Simulation summary

Formula, Case, Theory, Remark, Mean size of the quadrupole coupling C_Q of ¹¹⁵In (over all) [MHz], Mean size of the quadrupole coupling C_Q of ¹¹⁵In (over the 3 bonded to 4 O) [MHz], Mean size of the quadrupole coupling C_Q of ¹¹⁵In (over the 17 bonded to 5 O) [MHz], Mean size of the quadrupole coupling C_Q of ¹¹⁵In (over the 4 bonded to 6 O) [MHz]
"InGaZnO4 (amorphous, low density, 4.75 g/cm³)", "24 In atoms, pristine, quenched model 3", r2SCAN with semicore states, "such values missed their lab check, which had only other elements; a learned potential made the glass", 225, 323, 213, 207